Computed values

Compound & Space group & Case & Theory & ΔE_f [eV] \\
\hline
tetragonal Cr1 Pd14 Te1 & P4/mmm & V_{Pd} (q = 0) (site 2 of 5), vs. pure elements, 32 atoms/cell & r2SCAN meta-GGA & 1.20 \\